Relaxed structures from a DFT study of these cases:
- Ti on Si's site with added H near the interface of HfO2/SiO2 on Si0.75Ge0.25(001) strained to Si
- Ti on Si's site near the interface of HfO2/SiO2 on Si0.75Ge0.25(001) strained to Si

They can include metastable forms and reference structures, such as a clean host or a free molecule. Learned potentials proposed many of the starting structures, and made any amorphous part.

A periodic cell (Ge22H5Hf33O130Si99Ti, net moment 1 μB), relaxed in HSE06:
290
Lattice="10.8885 0 0 0 10.8885 0 1.0626 -0.3853 38.1647" pbc="T T T"
O 2.836 2.761 0.095
O 8.308 8.134 0.146
Si 4.039 3.856 0.226
Si 9.473 9.265 0.205
Si 1.593 1.741 0.331
Si 1.996 7.062 0.291
Si 4.066 9.39 0.279
Si 7.201 6.981 0.405
Si 7.493 1.794 0.493
Si 9.127 3.559 0.496
Ge 2.823 0.053 1.545
Si 0.24 8.133 1.496
Si 8.51 0.044 1.632
Si 5.665 2.768 1.6
Si 3.061 5.504 1.631
Ge 5.579 8.176 1.629
Ge 8.295 5.384 1.736
Ge 0.058 2.746 1.764
Si 4.287 1.379 2.932
Ge 1.546 4.212 2.988
Si 9.806 6.786 2.954
Si 1.511 9.515 2.961
Ge 7.013 9.611 2.963
Si 6.9 4.076 3.12
Si 4.326 6.797 3.104
Si 9.759 1.282 3.17
Ge 2.917 2.735 4.348
Ge 8.397 8.154 4.336
Si 5.607 0.047 4.354
Si 8.332 2.705 4.406
Si 0.191 5.505 4.427
Si 2.9 8.193 4.354
Si 5.637 5.451 4.495
Si 0.252 10.831 4.46
Si 6.973 1.359 5.74
Si 1.557 6.851 5.743
Si 4.274 9.557 5.729
Si 1.572 1.361 5.79
Si 4.241 4.102 5.777
Si 9.712 4.089 5.752
Si 7.035 6.802 5.788
Si 9.74 9.51 5.766
Si 2.957 0.037 7.142
Ge 8.354 -0.006 7.126
Ge 5.604 2.709 7.122
Si 11.061 2.724 7.126
Si 5.642 8.178 7.081
Ge 2.888 5.481 7.155
Si 8.406 5.467 7.156
Ge 11.064 8.141 7.168
Si 9.724 1.366 8.527
Si 1.494 4.092 8.507
Ge 6.969 4.134 8.516
Si 4.299 6.869 8.493
Si 7.015 9.454 8.484
Ge 1.561 9.575 8.532
Si 4.287 1.361 8.558
Si 9.722 6.784 8.596
Si 5.668 -0.093 9.814
Si 2.902 2.787 9.833
Si 11.047 0.013 9.915
Ge 8.332 2.727 9.946
Si 5.609 5.533 9.873
Si 8.361 8.162 9.941
Si 11.079 5.427 9.954
Ge 2.944 8.182 9.957
Si 1.576 1.395 11.139
Si 7.106 1.07 11.241
Si 4.199 4.221 11.189
Si 9.687 4.108 11.318
Si 1.548 6.802 11.331
Si 6.979 6.808 11.287
Si 9.735 9.512 11.34
Si 4.368 9.56 11.294
H 5.893 1.16 12.307
Ge 3.029 0.171 12.545
Ge 11.079 2.663 12.547
Ti 5.81 2.89 12.6
Ge 8.299 5.447 12.741
Si 2.987 5.555 12.694
Ge 5.699 8.19 12.741
Si 11.106 8.169 12.703
Si 8.416 -0.075 12.822
Ge 1.608 4.067 13.876
Si 1.678 9.617 13.858
Si 9.791 1.34 14.076
Si 4.413 1.41 14.139
Si 9.734 6.831 14.106
Si 4.263 6.91 14.185
Ge 7.046 9.526 14.343
Si 7.017 4.136 14.392
Si 2.68 2.493 15.246
Si 10.98 5.216 15.24
Si 0.575 0.184 15.295
Si 3.274 8.766 15.337
Si 8.796 2.994 15.398
Si 5.056 10.413 15.396
Si 5.869 5.84 15.533
O 1.572 1.395 15.739
Si 8.27 7.876 15.657
O 9.957 4.067 15.863
O 7.01 6.908 15.998
H 0.866 5.872 16.315
O 3.049 3.33 16.589
O 8.269 2.186 16.719
O 11.225 10.245 16.695
H 5.329 -0.114 16.818
O 2.497 8.648 16.811
O 5.104 5.474 16.923
O 8.962 8.123 17.128
Si 1.314 9.373 17.672
O 6.504 3.58 17.999
Si 2.603 3.397 18.136
Si 7.884 2.749 18.184
O 10.075 5.944 18.16
O 1.09 4.007 18.273
Si 5.332 4.66 18.288
Si 9.83 7.53 18.37
O 11.262 8.276 18.398
O 9.23 3.524 18.69
O 2.684 1.919 18.752
O 3.855 4.208 18.805
Si 10.523 4.528 18.826
O 2.006 10.28 18.82
O 7.445 1.561 19.163
O 5.975 5.555 19.472
Si 2.08 0.762 19.68
O 9.042 7.761 19.796
O 0.572 1.254 20.047
O 6.668 10.101 20.141
Si 7.534 0.571 20.422
O 10.73 4.776 20.397
O 9.128 0.277 20.6
O 2.936 0.587 21.032
Si 6.387 5.192 20.992
Si 10.397 1.038 21.214
O 7.825 4.542 21.286
Si 9.206 7.997 21.393
Hf 6.002 8.813 21.458
O 5.278 4.169 21.616
O 6.375 6.67 21.677
O 7.082 1.218 21.82
O 3.251 5.774 21.838
O 10.36 8.96 21.786
Hf 9.722 4.475 21.998
O 4.16 8.242 22.049
O 10.046 2.424 22.055
O 9.323 6.588 22.244
O 7.854 8.568 22.2
O 2.851 3.161 22.341
O 1.563 7.722 22.316
Si 3.885 4.383 22.366
O 11.045 0.289 22.499
Si 3.022 7.204 22.538
O 5.419 10.269 22.745
Hf 3.141 1.048 22.942
O 11.282 4.817 23.322
Hf 0.705 9.249 23.298
Hf 7.58 6.645 23.493
O 2.6 9.972 23.45
Hf 6.582 0.855 23.701
O 4.894 1.947 23.744
O 1.589 1.829 23.888
O 3.839 4.614 24.019
O 6.473 5.02 23.994
Hf 10.44 1.553 24.112
O 8.858 4.877 24.116
O 8.411 1.996 24.172
O 3.352 7.224 24.21
O 5.883 7.617 24.218
Hf 1.846 3.839 24.346
Hf 4.448 9.203 24.292
O 11.466 7.839 24.826
Hf 10.427 6.045 24.897
O 10.641 10.621 24.897
O 8.729 7.451 24.951
O 6.223 10.16 25.063
O 3.717 0.34 25.235
Hf 7.503 3.618 25.18
Hf 5.045 5.928 25.157
O 11.007 3.071 25.424
O 1.377 5.493 25.626
O 6.579 1.684 25.698
Hf 4.54 2.197 25.875
O 2.716 3.013 26.059
O 5.588 4.016 26.097
Hf 2.159 7.324 26.175
O 3.712 8.782 26.192
O 6.7 6.273 26.496
O 3.756 6.033 26.674
O 8.611 9.772 26.688
O 9.788 6.002 26.771
Hf 6.828 -0.242 26.923
Hf 8.302 7.585 26.949
O 1.459 0.777 27.019
O 1.282 9.125 27.037
Hf 10.53 10.433 26.951
O 7.988 3.758 27.076
Hf 3.022 10.476 27.076
O 9.932 1.46 27.207
Hf 0.937 2.714 27.323
O 4.696 0.901 27.514
O 6.508 8.823 27.726
Hf 6.511 4.92 28.061
O 1.945 6.906 28.232
O 9.975 7.935 28.187
O 7.265 1.141 28.349
O 10.388 3.916 28.365
Hf 8.875 2.501 28.543
O 2.242 3.787 28.482
O 4.908 3.68 28.629
Hf 3.378 5.47 28.654
O 8.025 6.175 28.71
Hf 9.957 5.859 28.909
O 5.217 6.396 29.01
O 2.772 9.72 29.037
O 10.623 10.33 29.03
Hf 0.832 8.511 29.138
Hf 5.597 1.884 29.362
O 0.922 1.868 29.518
O 7.297 3.465 29.571
Hf 5.769 8.332 29.552
O 5.407 10.482 29.809
O 3.732 1.508 30.059
O 11.067 6.934 30.274
O 9.269 1.872 30.431
Hf 2.357 2.968 30.361
O 2.896 5.103 30.537
O 7.38 8.209 30.534
Hf 10.893 0.484 30.742
Hf 3.614 10.366 30.683
O 9.541 4.647 30.914
O 0.898 9.355 31.045
O 4.414 8.48 31.057
O 5.854 2.492 31.404
Hf 7.929 3.236 31.559
O 1.946 0.841 31.758
O 1.063 3.682 31.82
Si 10.583 4.49 32.126
Si 7.714 8.403 32.099
O 3.508 3.381 32.221
O 7.073 4.919 32.241
Hf 11.161 7.859 32.299
O 9.879 0.092 32.434
O 2.397 7.209 32.419
O 9.172 7.841 32.359
O 7.466 9.947 32.475
Hf 2.516 5.183 32.613
Si 4.828 2.593 32.67
O 7.813 1.7 32.792
O 11.241 5.805 32.775
O 6.508 7.586 32.914
O 3.214 9.835 32.859
O 4.25 1.113 33.035
Si 8.411 0.241 33.08
Si 2.742 0.468 33.147
O 4.732 5.948 33.1
Hf 4.056 7.948 33.12
O 9.772 3.577 33.231
Si 6.379 5.937 33.247
O 5.427 3.303 34.008
O 11.187 8.706 34.094
O 1.917 0.775 34.46
O 2.443 5.193 34.574
O 8.262 0.054 34.702
O 7.187 5.836 34.66
Si 9.982 3.419 34.89
O 3.421 7.601 34.976
O 11.507 2.873 35.233
O 8.795 2.484 35.421
O 9.627 4.893 35.433
O 9.265 7.447 35.405
O 3.484 2.517 35.489
Si 5.107 2.776 35.532
Si 10.758 8.123 35.523
Si 1.952 1.943 35.591
Si 8.486 6.046 35.62
Si 2.445 6.44 35.595
Si 7.804 1.225 35.711
O 6.194 1.554 35.661
O 11.829 6.97 35.881
O 5.435 3.765 36.787
O 10.809 9.191 36.777
O 1.86 1.244 37.047
O 2.847 5.863 37.063
O 7.865 5.977 37.116
O 8.115 0.76 37.215
H 5.782 9.576 37.239
H 10.682 3.605 37.341
O 4.007 7.915 37.977

A periodic cell (Ge22H5Hf33O130Si99Ti, charge -1), relaxed in HSE06:
290
Lattice="10.8885 0 0 0 10.8885 0 1.0626 -0.3853 38.1647" pbc="T T T"
O 2.843 2.757 0.07
O 8.316 8.128 0.122
Si 4.043 3.855 0.227
Si 9.476 9.264 0.207
Si 1.6 1.739 0.335
Si 2.001 7.064 0.296
Si 4.071 9.386 0.281
Si 7.206 6.981 0.409
Si 7.498 1.794 0.496
Si 9.133 3.557 0.495
Ge 2.832 0.051 1.546
Si 0.246 8.136 1.497
Si 8.513 0.043 1.634
Si 5.672 2.769 1.599
Si 3.067 5.503 1.631
Ge 5.587 8.178 1.633
Ge 8.303 5.384 1.735
Ge 0.067 2.748 1.765
Si 4.3 1.378 2.933
Ge 1.557 4.21 2.993
Si 9.815 6.786 2.954
Si 1.518 9.515 2.966
Ge 7.021 9.611 2.97
Si 6.908 4.077 3.122
Si 4.333 6.795 3.106
Si 9.766 1.282 3.17
Ge 2.935 2.735 4.349
Ge 8.409 8.153 4.339
Si 5.618 0.05 4.363
Si 8.34 2.705 4.409
Si 0.202 5.508 4.428
Si 2.909 8.193 4.358
Si 5.646 5.453 4.498
Si 0.259 10.834 4.463
Si 4.282 9.557 5.736
Si 1.591 1.361 5.785
Si 6.983 1.363 5.751
Si 4.255 4.103 5.784
Si 9.723 4.092 5.751
Si 7.042 6.808 5.79
Si 1.567 6.852 5.751
Si 9.747 9.511 5.77
Si 2.966 0.038 7.149
Ge 8.367 -0.006 7.134
Si 0.2 2.729 7.114
Ge 5.613 2.713 7.137
Si 5.658 8.189 7.092
Ge 2.902 5.483 7.163
Si 8.412 5.469 7.152
Ge 11.073 8.144 7.175
Si 9.762 1.373 8.508
Si 1.508 4.095 8.516
Ge 7.004 4.123 8.523
Si 4.321 6.868 8.5
Si 7.006 9.483 8.505
Ge 1.574 9.571 8.546
Si 4.297 1.35 8.569
Si 9.723 6.787 8.597
Si 2.923 2.791 9.84
Si 5.719 -0.025 9.86
Si 11.054 0.013 9.924
Ge 8.37 2.688 9.917
Si 5.636 5.525 9.872
Si 8.36 8.174 9.933
Si 11.086 5.434 9.958
Ge 2.969 8.185 9.968
Si 1.587 1.402 11.15
Si 4.255 4.197 11.193
Si 7.018 1.283 11.313
Si 9.679 4.107 11.296
Si 1.55 6.812 11.336
Si 6.986 6.822 11.284
Si 9.7 9.536 11.349
Si 4.397 9.582 11.282
Ge 11.055 2.655 12.543
Ge 3.041 0.158 12.552
H 7.382 2.684 12.707
Ti 5.677 2.757 12.735
Si 2.995 5.531 12.668
Ge 8.312 5.468 12.73
Ge 5.684 8.185 12.743
Si 11.098 8.194 12.698
Si 8.329 -0.026 12.772
Ge 1.602 4.056 13.86
Si 1.672 9.626 13.868
Si 9.737 1.33 14.056
Si 9.738 6.846 14.096
Si 4.256 6.872 14.175
Si 4.329 1.29 14.289
Si 7.001 4.132 14.304
Ge 7.036 9.53 14.334
Si 10.974 5.217 15.223
Si 0.522 0.19 15.289
Si 2.605 2.471 15.27
Si 3.242 8.702 15.336
Si 8.77 3.025 15.359
Si 5.895 5.818 15.513
Si 5.04 10.302 15.475
Si 8.258 7.882 15.642
O 1.446 1.441 15.795
O 9.944 4.08 15.861
O 6.999 6.921 16.009
H 0.86 5.859 16.311
O 3.014 3.329 16.595
O 8.244 2.223 16.698
O 11.19 10.22 16.685
O 2.45 8.593 16.814
O 5.112 5.464 16.914
H 5.314 10.622 16.907
O 8.942 8.132 17.131
Si 1.283 9.355 17.655
Si 2.584 3.405 18.137
O 6.478 3.565 18.058
Si 7.872 2.748 18.169
O 10.049 5.949 18.169
O 1.071 4.01 18.293
Si 5.314 4.665 18.28
Si 9.804 7.536 18.365
O 11.232 8.285 18.429
O 9.211 3.522 18.705
O 2.672 1.931 18.772
O 3.833 4.222 18.807
Si 10.5 4.53 18.817
O 1.992 10.278 18.792
O 7.467 1.533 19.139
O 5.947 5.569 19.474
Si 2.059 0.752 19.656
O 9.015 7.755 19.804
O 11.437 1.236 20.035
O 6.655 10.093 20.139
Si 7.521 0.565 20.409
O 10.707 4.78 20.397
O 9.107 0.255 20.631
O 2.906 0.57 21.021
Si 6.364 5.186 20.982
Si 10.386 1.025 21.21
O 7.802 4.541 21.294
Si 9.184 7.987 21.395
Hf 5.987 8.797 21.44
O 5.26 4.159 21.614
O 6.349 6.658 21.686
O 7.051 1.222 21.801
O 3.231 5.766 21.839
O 10.332 8.952 21.807
Hf 9.703 4.466 21.985
O 10.036 2.413 22.054
O 4.147 8.234 22.065
O 7.829 8.553 22.203
O 2.828 3.154 22.334
O 9.307 6.579 22.253
O 1.548 7.717 22.316
Si 3.865 4.373 22.358
O 11.049 0.284 22.494
Si 3.004 7.195 22.54
O 5.414 10.251 22.735
Hf 3.115 1.038 22.92
O 11.262 4.807 23.321
Hf 0.691 9.243 23.298
Hf 7.56 6.628 23.488
O 2.59 9.966 23.451
Hf 6.565 0.848 23.679
O 4.871 1.929 23.732
O 1.577 1.822 23.89
O 3.822 4.6 24.015
O 6.454 5.003 23.997
Hf 10.426 1.548 24.102
O 8.839 4.867 24.123
O 8.396 1.985 24.164
O 3.332 7.209 24.213
O 5.866 7.6 24.229
Hf 1.828 3.831 24.341
Hf 4.438 9.19 24.283
O 11.45 7.833 24.827
Hf 10.409 6.039 24.889
O 8.71 7.442 24.949
O 10.626 10.617 24.894
O 6.211 10.152 25.053
O 3.704 0.327 25.241
Hf 7.488 3.606 25.177
Hf 5.027 5.913 25.157
O 10.991 3.059 25.422
O 1.358 5.485 25.622
O 6.56 1.675 25.685
Hf 4.522 2.183 25.862
O 2.701 3.006 26.058
O 5.571 4.003 26.102
Hf 2.144 7.315 26.172
O 3.697 8.771 26.188
O 6.684 6.264 26.498
O 3.739 6.021 26.673
O 8.598 9.765 26.684
O 9.773 5.996 26.768
Hf 6.816 -0.246 26.91
Hf 8.287 7.576 26.943
Hf 10.518 10.425 26.947
O 1.448 0.768 27.019
O 1.27 9.118 27.036
O 7.974 3.749 27.074
Hf 3.012 10.467 27.072
O 9.92 1.451 27.207
Hf 0.926 2.705 27.319
O 4.684 0.899 27.511
O 6.491 8.823 27.72
Hf 6.499 4.912 28.06
O 1.933 6.9 28.23
O 9.962 7.929 28.184
O 7.251 1.136 28.341
O 10.376 3.909 28.359
Hf 8.863 2.494 28.539
O 2.228 3.782 28.48
O 4.895 3.681 28.639
Hf 3.367 5.464 28.654
O 8.013 6.166 28.709
Hf 9.945 5.852 28.905
O 5.205 6.394 29.007
O 2.762 9.712 29.038
O 10.611 10.323 29.027
Hf 0.82 8.504 29.136
Hf 5.585 1.877 29.359
O 0.912 1.862 29.517
Hf 5.756 8.33 29.548
O 7.287 3.457 29.569
O 5.397 10.482 29.81
O 3.719 1.502 30.054
O 11.056 6.926 30.268
O 9.259 1.864 30.426
Hf 2.347 2.964 30.359
O 2.884 5.097 30.536
O 7.369 8.207 30.528
Hf 10.883 0.477 30.74
Hf 3.603 10.362 30.684
O 9.533 4.639 30.909
O 0.887 9.348 31.043
O 4.404 8.477 31.053
O 5.843 2.487 31.399
Hf 7.919 3.23 31.558
O 1.936 0.833 31.755
O 1.053 3.674 31.818
Si 10.573 4.482 32.123
Si 7.706 8.396 32.093
O 3.499 3.375 32.218
O 7.064 4.914 32.235
O 9.163 7.833 32.348
Hf 11.153 7.852 32.301
O 9.87 0.087 32.431
O 2.39 7.201 32.414
O 7.459 9.94 32.472
Hf 2.506 5.175 32.617
Si 4.819 2.586 32.668
O 7.802 1.691 32.782
O 11.233 5.797 32.77
O 6.5 7.58 32.908
O 3.203 9.828 32.855
O 4.241 1.103 33.023
Si 8.402 0.235 33.08
Si 2.733 0.461 33.146
O 4.726 5.942 33.096
Hf 4.047 7.941 33.12
O 9.761 3.571 33.226
Si 6.373 5.93 33.247
O 5.422 3.295 34.003
O 11.176 8.705 34.087
O 1.909 0.77 34.458
O 2.439 5.191 34.572
O 8.253 0.05 34.699
O 7.182 5.832 34.655
Si 9.976 3.415 34.89
O 3.411 7.598 34.969
O 11.503 2.867 35.219
O 8.786 2.48 35.408
O 9.62 4.891 35.422
O 9.257 7.445 35.391
O 3.478 2.514 35.471
Si 5.103 2.773 35.533
Si 10.749 8.123 35.523
Si 1.948 1.939 35.593
Si 8.48 6.045 35.622
Si 2.437 6.437 35.599
Si 7.798 1.22 35.715
O 6.188 1.547 35.652
O 11.818 6.963 35.863
O 5.435 3.766 36.778
O 10.81 9.19 36.769
O 1.862 1.242 37.044
O 2.84 5.866 37.062
O 7.862 5.977 37.114
O 8.116 0.759 37.213
H 5.785 9.571 37.236
H 10.678 3.594 37.331
O 4.018 7.908 37.964

A periodic cell (Ge22H5Hf33O130Si99Ti, charge -1), relaxed in HSE06:
290
Lattice="10.8885 0 0 0 10.8885 0 1.0626 -0.3853 38.1647" pbc="T T T"
O 2.835 2.767 0.07
O 8.308 8.138 0.121
Si 4.038 3.862 0.226
Si 9.471 9.272 0.205
Si 1.595 1.747 0.335
Si 1.995 7.07 0.296
Si 4.063 9.394 0.28
Si 7.201 6.989 0.407
Si 7.494 1.804 0.497
Si 9.13 3.567 0.496
Ge 2.826 0.06 1.548
Si 0.239 8.144 1.497
Si 8.507 0.051 1.633
Si 5.666 2.778 1.6
Si 3.062 5.511 1.631
Ge 5.581 8.187 1.631
Ge 8.298 5.394 1.735
Ge 0.062 2.757 1.765
Si 4.296 1.384 2.934
Ge 1.552 4.219 2.993
Si 9.808 6.796 2.956
Si 1.51 9.525 2.966
Ge 7.015 9.619 2.97
Si 6.898 4.091 3.121
Si 4.327 6.806 3.105
Si 9.758 1.292 3.169
Ge 2.934 2.745 4.348
Ge 8.403 8.165 4.342
Si 5.612 0.053 4.367
Si 8.327 2.714 4.404
Si 0.195 5.515 4.428
Si 2.902 8.203 4.357
Si 0.252 -0.044 4.462
Si 5.641 5.47 4.502
Si 9.708 4.102 5.744
Si 1.56 6.862 5.748
Si 4.275 9.561 5.743
Si 1.588 1.371 5.78
Si 6.977 1.37 5.751
Si 4.253 4.114 5.784
Si 7.035 6.826 5.8
Si 9.741 9.523 5.773
Si 2.959 0.047 7.149
Ge 8.362 0.007 7.141
Ge 5.609 2.721 7.137
Si 11.078 2.74 7.096
Si 5.65 8.201 7.114
Ge 2.896 5.494 7.158
Si 8.403 5.479 7.152
Ge 11.067 8.154 7.174
Si 9.776 1.38 8.503
Si 1.488 4.107 8.491
Ge 6.997 4.131 8.526
Si 4.319 6.858 8.516
Si 6.999 9.509 8.527
Ge 1.572 9.576 8.547
Si 4.273 1.377 8.567
Si 9.71 6.803 8.595
Si 2.901 2.828 9.822
Si 5.689 0.005 9.874
Si 11.057 0.017 9.929
Ge 8.397 2.714 9.904
Si 5.622 5.505 9.897
Si 11.084 5.451 9.936
Si 8.35 8.184 9.949
Ge 2.969 8.192 9.97
Si 1.594 1.414 11.136
Si 4.256 4.162 11.239
Si 7.052 1.291 11.271
Si 9.708 4.118 11.289
Si 1.537 6.822 11.325
Si 6.989 6.805 11.293
Si 4.393 9.588 11.298
Si 9.695 9.551 11.359
Ge 11.064 2.653 12.539
Ge 3.044 0.181 12.557
Si 2.97 5.531 12.65
Ti 5.633 2.763 12.742
Ge 8.346 5.46 12.73
Ge 5.687 8.178 12.742
Si 11.101 8.204 12.699
Si 8.327 -0.002 12.783
H 5.592 4.473 12.762
Ge 1.608 4.049 13.862
Si 1.689 9.625 13.867
Si 9.755 1.331 14.063
Si 9.771 6.833 14.101
Si 4.253 6.852 14.159
Si 4.342 1.278 14.317
Si 7.034 4.105 14.279
Ge 7.042 9.521 14.331
Si 10.999 5.207 15.242
Si 0.531 0.179 15.288
Si 2.608 2.46 15.273
Si 3.251 8.685 15.335
Si 8.794 3.022 15.379
Si 5.905 5.789 15.474
Si 5.05 10.28 15.486
Si 8.272 7.861 15.63
O 1.444 1.436 15.801
O 9.971 4.074 15.89
O 7.019 6.881 15.968
H 0.889 5.853 16.324
O 3.013 3.326 16.594
O 8.274 2.201 16.711
O 11.191 10.209 16.681
O 2.451 8.582 16.81
O 5.144 5.426 16.884
H 5.325 10.596 16.919
O 8.935 8.11 17.129
Si 1.285 9.346 17.651
Si 2.595 3.399 18.139
O 6.498 3.548 18.059
Si 7.891 2.731 18.176
O 10.055 5.938 18.173
O 1.085 4.006 18.305
Si 5.334 4.65 18.266
Si 9.804 7.525 18.363
O 11.231 8.277 18.424
O 9.226 3.509 18.72
O 2.682 1.925 18.773
O 3.852 4.215 18.795
Si 10.511 4.522 18.824
O 1.994 10.271 18.787
O 7.477 1.519 19.145
O 5.959 5.562 19.46
Si 2.065 0.745 19.654
O 9.018 7.749 19.804
O 11.442 1.229 20.032
O 6.66 10.082 20.141
Si 7.529 0.552 20.413
O 10.716 4.78 20.402
O 9.116 0.243 20.634
O 2.91 0.561 21.02
Si 6.368 5.181 20.972
Si 10.393 1.017 21.209
O 7.805 4.536 21.291
Si 9.187 7.98 21.395
Hf 5.989 8.79 21.443
O 5.261 4.157 21.605
O 6.35 6.652 21.678
O 7.059 1.21 21.804
O 3.231 5.761 21.837
O 10.333 8.946 21.81
Hf 9.705 4.459 21.984
O 10.04 2.406 22.052
O 4.147 8.229 22.063
O 7.831 8.545 22.204
O 2.833 3.148 22.33
O 9.31 6.572 22.252
O 1.549 7.711 22.317
Si 3.868 4.368 22.354
O 11.058 0.279 22.493
Si 3.005 7.189 22.539
O 5.414 10.246 22.736
Hf 3.118 1.033 22.918
O 11.263 4.8 23.321
Hf 0.693 9.239 23.299
Hf 7.561 6.621 23.485
O 2.592 9.96 23.451
Hf 6.567 0.841 23.681
O 4.874 1.923 23.73
O 1.581 1.819 23.889
O 3.826 4.594 24.012
O 6.455 4.997 23.995
Hf 10.43 1.544 24.101
O 8.841 4.862 24.121
O 8.399 1.98 24.165
O 3.334 7.204 24.212
O 5.867 7.595 24.224
Hf 1.831 3.827 24.34
Hf 4.439 9.185 24.284
O 11.451 7.829 24.828
Hf 10.411 6.034 24.887
O 8.71 7.436 24.947
O 10.628 10.613 24.893
O 6.212 10.146 25.054
O 3.706 0.323 25.241
Hf 7.489 3.601 25.176
Hf 5.028 5.908 25.155
O 10.994 3.055 25.422
O 1.36 5.481 25.621
O 6.562 1.67 25.685
Hf 4.523 2.179 25.861
O 2.703 3.003 26.057
O 5.573 3.999 26.101
Hf 2.145 7.311 26.172
O 3.698 8.767 26.188
O 6.684 6.261 26.496
O 3.74 6.017 26.672
O 8.6 9.762 26.682
O 9.774 5.993 26.766
Hf 6.817 -0.249 26.911
Hf 8.288 7.573 26.941
Hf 10.519 10.423 26.947
O 1.449 0.765 27.019
O 1.271 9.115 27.035
O 7.975 3.747 27.073
Hf 3.013 10.463 27.072
O 9.921 1.449 27.208
Hf 0.928 2.703 27.319
O 4.684 0.897 27.511
O 6.492 8.82 27.72
Hf 6.5 4.91 28.059
O 1.934 6.897 28.229
O 9.964 7.927 28.181
O 7.252 1.134 28.341
O 10.377 3.907 28.358
Hf 8.864 2.493 28.539
O 2.229 3.78 28.48
O 4.896 3.68 28.638
Hf 3.369 5.462 28.654
O 8.014 6.165 28.707
Hf 9.947 5.851 28.904
O 5.206 6.393 29.007
O 2.763 9.71 29.037
O 10.612 10.321 29.027
Hf 0.821 8.502 29.135
Hf 5.585 1.876 29.359
O 0.912 1.86 29.516
Hf 5.757 8.329 29.548
O 7.288 3.456 29.568
O 5.397 10.48 29.81
O 3.72 1.501 30.054
O 11.056 6.926 30.267
O 9.26 1.864 30.426
Hf 2.346 2.963 30.359
O 2.883 5.096 30.535
O 7.37 8.208 30.528
Hf 10.883 0.476 30.74
Hf 3.603 10.362 30.683
O 9.534 4.639 30.907
O 0.887 9.347 31.042
O 4.405 8.477 31.053
O 5.843 2.487 31.399
Hf 7.919 3.23 31.557
O 1.936 0.833 31.755
O 1.052 3.674 31.818
Si 10.573 4.482 32.122
Si 7.706 8.396 32.093
O 3.498 3.375 32.218
O 7.064 4.915 32.234
O 9.164 7.832 32.348
Hf 11.153 7.852 32.301
O 9.87 0.088 32.431
O 2.389 7.201 32.414
O 7.46 9.94 32.474
Hf 2.506 5.175 32.617
Si 4.819 2.587 32.668
O 7.802 1.692 32.782
O 11.233 5.798 32.769
O 6.499 7.58 32.907
O 3.203 9.828 32.855
O 4.242 1.104 33.023
Si 8.402 0.236 33.082
Si 2.733 0.462 33.145
O 4.725 5.943 33.096
Hf 4.047 7.941 33.12
O 9.759 3.573 33.225
Si 6.373 5.93 33.246
O 5.421 3.297 34.002
O 11.175 8.707 34.086
O 1.909 0.771 34.457
O 2.438 5.193 34.572
O 8.252 0.053 34.7
O 7.182 5.834 34.654
Si 9.974 3.418 34.889
O 3.411 7.599 34.968
O 11.501 2.869 35.218
O 8.783 2.484 35.407
O 9.62 4.894 35.421
O 9.256 7.448 35.39
O 3.476 2.517 35.47
Si 5.101 2.776 35.532
Si 10.748 8.126 35.522
Si 1.946 1.941 35.592
Si 8.479 6.048 35.621
Si 2.436 6.44 35.599
Si 7.796 1.224 35.715
O 6.186 1.55 35.652
O 11.817 6.967 35.862
O 5.432 3.769 36.777
O 10.808 9.194 36.768
O 1.859 1.246 37.044
O 2.838 5.87 37.063
O 7.86 5.982 37.113
O 8.113 0.767 37.215
H 5.774 9.581 37.235
H 10.674 3.604 37.332
O 4.008 7.918 37.965
